[PET-OMat-S (machine-learned potential)] Y5CuTe4 [I4/m], (110) surface, d_slab = 13.4 Å: surface energy = 0.50 J/m²
[HSE06] Ag2AsS3 [Imm2], (010) surface, d_slab = 22.8 Å (remark: doubtful: it includes the strain energy of another functional's geometry): surface energy = 0.21 J/m²
[HSE06] Ba2CaSeO6 [Fm-3m], (110) surface, 8.7 Å film: surface energy = 1.25 J/m²
[r2SCAN] Ga5PAs4 [Imm2], (100) surface, d_slab = 6.0 Å: surface energy = 0.80 J/m²
[vdW-DF3-opt1] Rh2Pt [Pnma], (100) surface, d_slab = 10.8 Å (remark: doubtful: it includes the strain energy of another functional's geometry): surface energy = 2.72 J/m²
[BEEF-vdW] CdF2 [P42/mnm], (110) surface, 18.1 Å film (remark: doubtful: it includes the strain energy of another functional's geometry): surface energy = 0.46 J/m²
[LDA] rocksalt SrPo, (001) surface, d_slab = 10.1 Å (remark: doubtful: it includes the strain energy of another functional's geometry): surface energy = 0.40 J/m²
[EAM (force field)] Ti2PtAl3 [Cmmm], (100) surface, d_slab = 9.5 Å: surface energy = 1.18 J/m²